## α-Al$_2$O$_3$ (space group R-3c), Ga$_{\mathrm{Al}}$–V$_{\mathrm{O}}$, charge -1, spin 1/2, about C1 symmetry, nucleus: O with 4 Al at 1.85 to 2.02 Å, 2.96 Å from the atom with the most spin
HSE results
isotropic ¹⁷O hyperfine coupling a: -43.1 MHz
axial ¹⁷O hyperfine coupling b (A∥ = a + 2b): -5.78 MHz
quadrupole coupling eQVzz/h of ¹⁷O: 2.75 MHz
field-gradient asymmetry η: 0.41
net spin on the atom (in its Voronoi cell): 0.045 electrons
net s spin on the atom (in its PAW sphere): 0.005 electrons

## MgO (space group Fm-3m), Fe on Mg's site, charge +2, spin 2, about D4h symmetry, nucleus: O with 1 Fe at 1.90 Å and 5 Mg at 2.14 to 2.39 Å, 1.9 Å from the atom with the most spin, mean of 4 alike
PBEsol on HSE06 geometries results
isotropic ¹⁷O hyperfine coupling a: -4.16 MHz
axial ¹⁷O hyperfine coupling b (A∥ = a + 2b): 2.08 MHz
quadrupole coupling eQVzz/h of ¹⁷O: -4.18 MHz
net spin on the atom (in its Voronoi cell): 0.080 electrons

## m-HfO$_2$, Al$_{\mathrm{Hf}}$–Nb$_{\mathrm{Hf}}$, charge +1, spin 1/2, about C1 symmetry, nucleus: O with 3 Hf at 2.03 to 2.16 Å, 2.94 Å from the atom with the most spin
r2SCAN on HSE06 geometries results
remark: a lower, rearranged state exists; in a test radical the isotropic part was over 25% off the all-electron value
isotropic ¹⁷O hyperfine coupling a: -4.88 MHz
axial ¹⁷O hyperfine coupling b (A∥ = a + 2b): -5.16 MHz

## HfZrO4 (space group Pc), W on Hf's site next to a vacancy of O, polar orthorhombic phase, Hf and Zr in alternate (001) planes, charge 0, spin 1, on the O site with 2 Hf and 2 Zr at a mean 2.19 Å, about C1 symmetry, nucleus: O with 1 W at 2.07 Å, 1 Hf at 2.12 Å and 1 Zr at 2.12 Å, 2.07 Å from the atom with the most spin
PBEsol on HSE06 geometries results
isotropic ¹⁷O hyperfine coupling a: 2.43 MHz
axial ¹⁷O hyperfine coupling b (A∥ = a + 2b): 1.98 MHz
quadrupole coupling eQVzz/h of ¹⁷O: 2.34 MHz
net spin on the atom (in its Voronoi cell): 0.077 electrons

## low quartz (O$_2$Si), P$_{\mathrm{Si}}$–Sn$_{\mathrm{Si}}$, charge 0, spin 1/2, about C1 symmetry, nucleus: O with 1 Si at 1.59 Å and 1 Sn at 1.96 Å, 1.96 Å from the atom with the most spin
PBEsol on HSE06 geometries results
isotropic ¹⁷O hyperfine coupling a: -59.7 MHz
axial ¹⁷O hyperfine coupling b (A∥ = a + 2b): -9.14 MHz
quadrupole coupling eQVzz/h of ¹⁷O: -4.78 MHz
net spin on the atom (in its Voronoi cell): 0.060 electrons

## beta-Ga2O3 (space group C2/m), W on Ga's site, charge 0, spin 3/2, on the Ga site with 6 O at a mean 2.00 Å, about Cs symmetry, nucleus: O with 2 Ga at 1.82 Å and 1 W at 2.07 Å, 2.07 Å from the atom with the most spin
PBEsol on HSE06 geometries results
isotropic ¹⁷O hyperfine coupling a: -1.85 MHz
axial ¹⁷O hyperfine coupling b (A∥ = a + 2b): -1.12 MHz
quadrupole coupling eQVzz/h of ¹⁷O: 5.43 MHz
net spin on the atom (in its Voronoi cell): 0.099 electrons

## monoclinic O$_2$Zr, C$_{\mathrm{O}}$–Hf$_{\mathrm{Zr}}$, charge -1, spin 1/2, on the O site with 4 Zr at a mean 2.21 Å, about C1 symmetry, nucleus: O with 4 Zr at 2.14 to 2.28 Å, 2.69 Å from the atom with the most spin
DD-PBE0 on HSE06 geometries results
remark: this charge is never the stable one
isotropic ¹⁷O hyperfine coupling a: -5.52 MHz
axial ¹⁷O hyperfine coupling b (A∥ = a + 2b): -4.27 MHz
quadrupole coupling eQVzz/h of ¹⁷O: -0.79 MHz
net spin on the atom (in its Voronoi cell): 0.024 electrons

## HfSiO4 (space group I41/amd), F on O's site next to a vacancy of O, charge 0, spin 1/2, about Cs symmetry, nucleus: O with 1 Si at 1.63 Å and 2 Hf at 2.12 to 2.25 Å, 3.03 Å from the atom with the most spin, mean of 2 alike
DD-PBE0 on HSE06 geometries results
remark: this charge is never the stable one
isotropic ¹⁷O hyperfine coupling a: -28.8 MHz
axial ¹⁷O hyperfine coupling b (A∥ = a + 2b): -6.28 MHz
net spin on the atom (in its Voronoi cell): 0.054 electrons

## cubic O$_3$Y$_2$, Bi$_{\mathrm{Y}}$ defect, charge +1, spin 1/2, on the Y site with 6 O at a mean 2.28 Å, about S6 symmetry, nucleus: O with 1 Bi at 2.26 Å and 3 Y at 2.29 to 2.37 Å, 2.26 Å from the atom with the most spin, mean of 6 alike
DD-PBE0 on HSE06 geometries results
remark: this charge is never the stable one
isotropic ¹⁷O hyperfine coupling a: -41.4 MHz
axial ¹⁷O hyperfine coupling b (A∥ = a + 2b): -20.4 MHz
quadrupole coupling eQVzz/h of ¹⁷O: -4.26 MHz
net spin on the atom (in its Voronoi cell): 0.124 electrons

## rutile (O$_2$Ti), Mo$_{\mathrm{Ti}}$ defect, charge +1, spin 1/2, about Cs symmetry, nucleus: O with 2 Ti at 1.95 to 2.01 Å and 1 Mo at 1.98 Å, 1.98 Å from the atom with the most spin, mean of 2 alike
HSE results
remark: its structure isn't quite that of the measured centre
isotropic ¹⁷O hyperfine coupling a: 1.95 MHz
axial ¹⁷O hyperfine coupling b (A∥ = a + 2b): -6.70 MHz
quadrupole coupling eQVzz/h of ¹⁷O: -1.82 MHz
field-gradient asymmetry η: 0.67
net spin on the atom (in its Voronoi cell): 0.040 electrons
net p spin on the atom (in its PAW sphere): 0.015 electrons

## wurtzite ZnO (space group P63mc), Ir on Zn's site, charge 0, spin 3/2, about C3v symmetry, nucleus: O with 4 Zn at 1.97 to 1.98 Å, 3.31 Å from the atom with the most spin
DD-PBE0 on HSE06 geometries results
isotropic ¹⁷O hyperfine coupling a: -1.86 MHz
axial ¹⁷O hyperfine coupling b (A∥ = a + 2b): -0.45 MHz
quadrupole coupling eQVzz/h of ¹⁷O: 0.18 MHz
net spin on the atom (in its Voronoi cell): 0.010 electrons

## argutite (GeO$_2$), Sc$_{\mathrm{Ge}}$ defect, charge 0, spin 1/2, about Cs symmetry, nucleus: O with 3 Ge at 1.87 to 1.92 Å, 2.55 Å from the atom with the most spin, mean of 2 alike
HSE results
isotropic ¹⁷O hyperfine coupling a: -3.36 MHz
axial ¹⁷O hyperfine coupling b (A∥ = a + 2b): -6.43 MHz
quadrupole coupling eQVzz/h of ¹⁷O: 7.43 MHz
field-gradient asymmetry η: 0.04
net spin on the atom (in its Voronoi cell): 0.032 electrons
net s spin on the atom (in its PAW sphere): 0.001 electrons